rhombohedral Cu6Pt5 [R-3m]
functional: r2SCAN
theoretical bandgap: 0.00 eV